Q: What does DFT-HSE06 give for HfTaAl in Ima2?
A: The average DOS within approximately ±0.2 eV of the Fermi level is 0.320 states/eV per atom.

Q: What does DFT-PBEsol give for TiMn2Ga in Fm-3m (+1.2% biaxial strain in the (001) plane) (remark: doubtful)?
A: The magnetic moment is 0.73 μ_B/atom.

Q: What does DFT-r2SCAN give for CdSnP2 chalcopyrite (+6.75% shear, axes [001] and [100])?
A: The strain energy per atom is 15.64 meV per atom and the shearing stress is 2.910 GPa.

Task: estimate the LDA+SOC result for Si2CGe in P63mc ((0001)-plane biaxial strain: -0.75%).
Answer: calculated band gap 0.00 eV

Q: What does PET-OMat-S (machine-learned potential) give for In2Ga2AlN5 in R3m (remark: without LO-TO splitting)?
A: The highest-frequency Γ mode without LO–TO splitting is 730 cm^-1.

Q: What does DFT-r2SCAN give for NiBi2 in C2/m (+2.4% uniaxial strain along [001])?
A: The atomic volume is 24.4 Å3/atom.

Task: estimate the MACE-MPA-0 (machine-learned potential) result for Ti6Al2C in Fm-3m.
Answer: polycrystalline shear modulus in the Voigt-Reuss-Hill approximation 53.68 GPa, isotropic Young's modulus in the Voigt–Reuss–Hill (VRH) scheme 143.3 GPa, elastic stiffness constant C11 174.0 GPa, elastic stiffness constant C12 130.3 GPa, elastic stiffness constant C44 96.37 GPa and Poisson's ratio (Hill) 0.335

Task: estimate the SevenNet-l3i5 (machine-learned potential) result for BiGaO2S in P4mm.
Answer: polycrystalline shear modulus in the Voigt-Reuss-Hill approximation 35.81 GPa, isotropic Young's modulus in the Voigt–Reuss–Hill (VRH) scheme 94.27 GPa, elastic stiffness constant C11 143.7 GPa, elastic stiffness constant C12 98.59 GPa, elastic stiffness constant C13 46.94 GPa and elastic stiffness constant C33 118.1 GPa

Task: estimate the DFT-r2SCAN result for HfIrCu in Cmcm ((010)-plane biaxial strain: -0.75%) (remark: without LO-TO splitting).
Answer: highest-frequency Γ mode without LO–TO splitting 240 cm^-1

Q: What does WC give for Li2BaSe2 in P-3m1 (remark: doubtful)?
A: The me* is 0.66 m_e.

Task: estimate the DFT-HSE06 result for PdBr4 in I41md (remark: doubtful: it relaxed to a cell whose proportions differ from the given one's by over 8%).
Answer: atomic volume 28.6 Å3/atom

Task: estimate the PET-OMAD-S (machine-learned potential) result for SrPdTe in I41md.
Answer: softest optical mode frequency at q = 0 (negative if unstable) 48.19 cm^-1